transition-state theory on r2SCAN+rVV10 gives (cyclopentadienyl)tris(dimethylamido)hafnium adsorbed on Si(100)-(2×1) with H-Si-Si-H surface dimers (one H per dimer atom) (cell footprint 1.18 nm², gas pressure set to 10 Pa) (remark: not checked against measurements) a log₁₀ of the equilibrium fractional surface coverage of the undissociated molecule at 250 °C, reactions excluded of -9.5. transition-state theory on r2SCAN+rVV10 predicts that pentakis(dimethylamido)tantalum adsorbed on a-Si$_3$N$_4$ with an areal density of 4.3 per nm² for NH$_2$ and 4.3 per nm² for NH (cell footprint 1.16 nm², gas pressure set to 10 Pa) (remark: not checked against measurements; one patch of a glass that a learned potential made; the slab has a lower form) has a log₁₀ of the equilibrium fractional surface coverage of the undissociated molecule at 250 °C, reactions excluded of -5.9. transition-state theory on rev-vdW-DF2//r2SCAN+rVV10 gives bis(ethylbenzene)molybdenum adsorbed on a full inhibitor layer of ethanol (bound by EtOH → C2H5O* + ½ H2; 5.9 per nm²) on bare Mo(110) (1.54 nm² cell, gas at 10 Pa) (remark: not checked against measurements; with estimated vibrations) a log₁₀ of the equilibrium fractional surface coverage of the undissociated molecule at 250 °C, reactions excluded of -11.3. transition-state theory on HSE06-D3(BJ)//r2SCAN+rVV10 gives bis(ethylcyclopentadienyl)ruthenium adsorbed on a full inhibitor layer of butylphosphonic acid (bound by BuPO3H2 + OH* → PC4H10O3* + H2O; 3.4 per nm²) on amorphous SiO2 with 4.1 OH per nm² (1.45 nm² cell, gas at 10 Pa) (remark: not checked against measurements; one patch of a glass that a learned potential made; the slab has a lower form; with estimated vibrations) a log₁₀ of the equilibrium fractional surface coverage of the undissociated molecule at 250 °C, reactions excluded of -8.0. transition-state theory on rev-vdW-DF2//r2SCAN+rVV10 gives dichlorobis(cyclopentadienyl)hafnium adsorbed on a full inhibitor layer of acetylacetone (enol) (bound by Hacac → C5H7O2* + ½ H2; 2.7 per nm²), less one molecule per cell, on Cu(111) (clean surface) (cell footprint 1.48 nm², gas pressure set to 10 Pa) (remark: not checked against measurements; the inhibitors move aside, over an unknown barrier; with estimated vibrations) a log₁₀ of the equilibrium fractional surface coverage of the undissociated molecule at 250 °C, reactions excluded of -6.6. transition-state theory on r2SCAN+rVV10 gives HfCl4 adsorbed on a full inhibitor layer of acetylacetone (enol) (bound by Hacac + OH* → C5H7O2* + H2O; 3.3 per nm²) on a-HfO$_2$ (6.7 OH/nm²) (cell footprint 1.19 nm², gas pressure set to 10 Pa) (remark: not checked against measurements; one patch of a glass that a learned potential made; the adsorbed precursor has a lower state, perhaps behind a barrier; with estimated vibrations) a log₁₀ of the equilibrium fractional surface coverage of the undissociated molecule at 250 °C, reactions excluded of -9.8. transition-state theory on rev-vdW-DF2//r2SCAN+rVV10 gives tricarbonyl(cycloheptatriene)molybdenum adsorbed on a full inhibitor layer of butanal (bound by butanal → C4H7O* + ½ H2; 5.6 per nm²) on bare TiN(100) (1.78 nm² cell, gas at 10 Pa) (remark: not checked against measurements; its electronic state is in doubt; with estimated vibrations) a log₁₀ of the equilibrium fractional surface coverage of the undissociated molecule at 250 °C, reactions excluded of -9.8. transition-state theory on rev-vdW-DF2//r2SCAN+rVV10 predicts that HfI4 adsorbed on a full inhibitor layer of (dimethylamino)trimethylsilane (bound by SiMe3(NMe2) → SiC5H14N* + ½ H2; 2.0 per nm²) on W(110) (clean surface) (cell footprint 1.48 nm², gas pressure set to 10 Pa) (remark: not checked against measurements; it binds more strongly between the inhibitors; with estimated vibrations) has a log₁₀ of the equilibrium fractional surface coverage of the undissociated molecule at 250 °C, reactions excluded of -11.0. transition-state theory on r2SCAN+rVV10 predicts that H2O adsorbed on a full inhibitor layer of hexamethyldisilazane (bound by SiMe3(NHSiMe3) → Si2C6H18N* + ½ H2; 1.9 per nm²) on Ru(0001) (clean surface) (cell footprint 1.57 nm², gas pressure set to 10 Pa) (remark: this method missed its lab check on layers' densities and losses) has a log₁₀ of the equilibrium fractional surface coverage of the undissociated molecule at 250 °C, reactions excluded of -7.6. transition-state theory on rev-vdW-DF2//r2SCAN+rVV10 predicts that H2 adsorbed on a full inhibitor layer of aniline (bound by aniline + OH* → C6H6N* + H2O; 2.7 per nm²) on a-TiO$_2$ (4.1 OH/nm²) (cell footprint 1.46 nm², gas pressure set to 10 Pa) (remark: r2SCAN+rVV10 missed its lab check on layers' densities and losses; one patch of a glass that a learned potential made) has a log₁₀ of the equilibrium fractional surface coverage of the undissociated molecule at 250 °C, reactions excluded of -7.5. transition-state theory on rev-vdW-DF2//r2SCAN+rVV10 gives BCl3 adsorbed on H/Si$_{0.5}$Ge$_{0.5}$(100)-(2×1) (two H per dimer, one on each atom) (cell footprint 1.22 nm², gas pressure set to 10 Pa) (remark: not checked against measurements; one random arrangement of the alloy) a log₁₀ of the equilibrium fractional surface coverage of the undissociated molecule at 250 °C, reactions excluded of -9.4. transition-state theory on optB88-vdW//r2SCAN+rVV10 predicts that bis(cyclopentadienyl)dihydridomolybdenum adsorbed on AlN(0001) with every outermost Al atom capped, 75% by NH$_2$ and 25% by NH$_3$ (cell footprint 1.00 nm², gas pressure set to 10 Pa) (remark: not checked against measurements; the polar slab has an unscreened field) has a log₁₀ of the equilibrium fractional surface coverage of the undissociated molecule at 250 °C, reactions excluded of -6.1. transition-state theory on ωB97M-V//r2SCAN+rVV10 gives bis(cyclopentadienyl)ruthenium adsorbed on hydroxylated m-ZrO$_2$(-111), bridging OH coverage 4.5 nm⁻² (cell footprint 1.33 nm², gas pressure set to 10 Pa) (remark: not checked against measurements) a log₁₀ of the equilibrium fractional surface coverage of the undissociated molecule at 250 °C, reactions excluded of -4.4. transition-state theory on optB88-vdW//r2SCAN+rVV10 gives HfCl4 adsorbed on a full inhibitor layer of ethanol (bound by EtOH + OH* → C2H5O* + H2O; 5.4 per nm²) on a-Al$_2$O$_3$ (7.2 OH/nm²) (cell footprint 1.11 nm², gas pressure set to 10 Pa) (remark: not checked against measurements; one patch of a glass that a learned potential made; the slab has a lower form; with estimated vibrations) a log₁₀ of the equilibrium fractional surface coverage of the undissociated molecule at 250 °C, reactions excluded of -4.4.